## HfO2 [Pca21], O(i)-O(i) pair, -1 charge state, S = 1/2, symmetry close to C1
r2SCAN on HSE06 geometries results
remark: this charge is never the stable one; the electron may be partly the host's own
N↑ − N↓ summed over all Hf atoms: -0.01 electrons
N↑ − N↓ summed over all O atoms: 1.01 electrons

## ordered Hf0.5Zr0.5O2 [Pc], Y(Hf)-La(Hf) pair, spin-1/2 center of approximate C1 symmetry in the -1 charge state, polar o-phase, Hf and Zr ordered on alternate (001) planes
r2SCAN on HSE06 geometries results
remark: this charge is never the stable one
N↑ − N↓ summed over all Hf atoms: -0.01 electrons
N↑ − N↓ summed over all La atoms: 0.04 electrons
N↑ − N↓ summed over all O atoms: 0.98 electrons
N↑ − N↓ summed over all Y atoms: -0.01 electrons
N↑ − N↓ summed over all Zr atoms: -0.01 electrons